With r²SCAN+rVV10, we obtain for glassy Si0.91Ca0.09O0.975N0.623 (remark: a learned potential made the glass) a mass density ρm of 2.690 g/cc, a Young's modulus E of 135 GPa, an average cation coordination of 4.19, an avg. bond length of 1.782 angstrom and an energy of formation from the elements of -2.18 eV atom⁻¹.
With r²SCAN, we obtain for amorphous Si49Ta45Y6 oxynitride with 6% N (remark: a learned potential made the glass) a form. energy of -2.837 eV atom⁻¹.
Calculations on amorphous Al54Si46 oxide with r²SCAN (remark: a learned potential made the glass) yield a low-frequency dielectric constant of 6.14.
With r²SCAN with HSE06's shift, we obtain for amorphous La64Ti24Hf6Zr6 oxide (remark: a learned potential made the glass) a theoretical Eg (Tauc) of 4.61 eV and a refractive index at 633 nm of 2.124.
With r²SCAN with HSE06's shift, we obtain for glassy 78.8SnO2–13.3In2O3–7.9Al2O3 (mol%) (remark: a learned potential made the glass) a refractive index at 633 nm of 2.036.
With r²SCAN, we obtain for amorphous Hf51Si25Ti19Al5 oxide (remark: a learned potential made the glass) a low-frequency dielectric constant of 14.0.
With r²SCAN, we obtain for melt-quenched amorphous Fe61B31Zr8 (remark: a learned potential made the glass) a mass density ρm of 7.050 g/cc, a mean coordination number of 11.8, an avg. bond length of 2.458 angstrom and an energy of formation from the elements of -0.0828 eV atom⁻¹.
Calculations on amorphous Ni50Al23Y22Ta5 with r²SCAN (remark: a learned potential made the glass) yield a mass density ρm of 6.673 g/cc, a mean coordination number of 11.7, an avg. bond length of 2.796 angstrom and an energy of formation from the elements of -0.390 eV atom⁻¹.
Calculations on glassy 57.1SiO2–37CaO–5.8La2O3 (mol%) with r²SCAN with HSE06's shift (remark: a learned potential made the glass) yield a refractive index at 633 nm of 1.677.
Calculations on amorphous Si79Al11Zn10 oxide with r²SCAN (remark: a learned potential made the glass) yield a low-frequency dielectric constant of 4.73.
Calculations on amorphous Si50Ge20Te30 with r²SCAN with HSE06's shift (remark: a learned potential made the glass) yield a refractive index at 1550 nm of 4.029.
Calculations on glassy Si0.6Al0.2B0.2O0.554N0.831 with r²SCAN with HSE06's shift (remark: a learned potential made the glass) yield a theoretical Eg (Tauc) of 5.17 eV and a refractive index at 633 nm of 1.818.
With r²SCAN, we obtain for melt-quenched amorphous Co87Hf13 (remark: a learned potential made the glass) a mass density ρm of 10.18 g/cc, a mean coordination number of 12.6, an avg. bond length of 2.592 angstrom and an energy of formation from the elements of -0.0115 eV atom⁻¹.
With r²SCAN+rVV10, we obtain for amorphous Ta59Hf41 oxide (remark: a learned potential made the glass) a mass density ρm of 8.137 g/cc, a Young's modulus E of 113 GPa, an average cation coordination of 5.94, an avg. bond length of 2.025 angstrom and an energy of formation from the elements of -3.28 eV atom⁻¹.
Calculations on glassy 54.4In2O3–21.1Al2O3–24.6SnO2 (mol%) with r²SCAN with HSE06's shift (remark: a learned potential made the glass) yield a refractive index at 633 nm of 2.006.
With r²SCAN with HSE06's shift, we obtain for amorphous Hf50Lu39Si11 oxynitride with 13% N (remark: a learned potential made the glass) a theoretical Eg (Tauc) of 4.23 eV and a refractive index at 633 nm of 2.096.
With r²SCAN+rVV10, we obtain for glassy 72SiO2–12.8B2O3–9.1Al2O3–6.1TiO2 (mol%) (remark: a learned potential made the glass) a mass density ρm of 2.276 g/cc, a Young's modulus E of 58.1 GPa, an average cation coordination of 3.80, an avg. bond length of 1.609 angstrom and an energy of formation from the elements of -2.90 eV atom⁻¹.
Calculations on glassy Ge34Te37Se29 with r²SCAN (remark: a learned potential made the glass) yield a low-frequency dielectric constant of 18.9.
With r²SCAN, we obtain for glassy 89ZrO2–11BaO (mol%) (remark: a learned potential made the glass) a low-frequency dielectric constant of 21.1.
Calculations on amorphous Si76Y13Sr11 oxide with r²SCAN (remark: a learned potential made the glass) yield a low-frequency dielectric constant of 6.38.
With r²SCAN with HSE06's shift, we obtain for glassy Sb40Ge8Te52 (remark: a learned potential made the glass) a refractive index at 1550 nm of 5.207.
With r²SCAN, we obtain for glassy 55.4Al2O3–34.7SiO2–9.9B2O3 (mol%) (remark: a learned potential made the glass) a low-frequency dielectric constant of 7.38.
Calculations on glassy 56.2Ta2O5–43.8HfO2 (mol%) with r²SCAN (remark: a learned potential made the glass) yield a low-frequency dielectric constant of 19.6.
Calculations on glassy 61.3In2O3–29ZnO–9.7HfO2 (mol%) with r²SCAN+rVV10 (remark: a learned potential made the glass) yield a mass density ρm of 6.944 g/cc, a Young's modulus E of 115 GPa, an average cation coordination of 5.47, an avg. bond length of 2.138 angstrom and an energy of formation from the elements of -1.89 eV atom⁻¹.
Calculations on glassy 57.1HfO2–37SiO2–5.8La2O3 (mol%) with r²SCAN with HSE06's shift (remark: a learned potential made the glass) yield a theoretical Eg (Tauc) of 5.82 eV and a refractive index at 633 nm of 1.881.
Calculations on glassy As34In6Se60 with r²SCAN with HSE06's shift (remark: a learned potential made the glass) yield a refractive index at 1550 nm of 2.856.
With r²SCAN+rVV10, we obtain for amorphous Sb23Te67Se10 (remark: a learned potential made the glass) a mass density ρm of 5.790 g/cc, a Young's modulus E of 21.4 GPa, a mean coordination number of 2.45, an avg. bond length of 2.845 angstrom and an energy of formation from the elements of 0.0224 eV atom⁻¹.
Calculations on glassy 80.2SiO2–19.8Ta2O5 (mol%) with HSE (remark: a learned potential made the glass) yield a theoretical electronic band gap taking tail states into account of 5.29 eV.
With r²SCAN, we obtain for glassy 33.3Ga2O3–66.7HfO2 (mol%) (remark: a learned potential made the glass) a low-frequency dielectric constant of 14.4.
With r²SCAN+rVV10, we obtain for glassy 61.3Ta2O5–38.7TiO2 (mol%) (remark: a learned potential made the glass) a mass density ρm of 6.909 g/cc, a Young's modulus E of 98.7 GPa, an average cation coordination of 5.63, an avg. bond length of 1.951 angstrom and an energy of formation from the elements of -3.08 eV atom⁻¹.
With r²SCAN with HSE06's shift, we obtain for glassy Ge17Si14Se57Te12 (remark: a learned potential made the glass; this method failed a lab check: Tauc gap, between like materials) a theoretical Eg (Tauc) of 1.34 eV.
With r²SCAN with HSE06's shift, we obtain for glassy 84.8SiO2–8.7Li2O–6.5TiO2 (mol%) (remark: a learned potential made the glass) a refractive index at 633 nm of 1.553.